Simulation summary

compound & space group & case & theory & result \\
\hline
rhombohedral zinc tin oxide (ZnSnO3) & R32 & - & RPBE & mean electron mass 0.20 m_e \\
Sn4S7Se & Cm & +1.5% biaxial strain in the (100) plane & PBEsol+D3(BJ) & calculated band gap 0.80 eV \\
trigonal SnSi5C6 & P3m1 & - & GFN1-xTB (tight binding) & volume 11.6 Å³/atom \\
monoclinic tin tungsten oxide (SnWO5) & Pm & - & PBEsol & volume 13.6 Å³/atom \\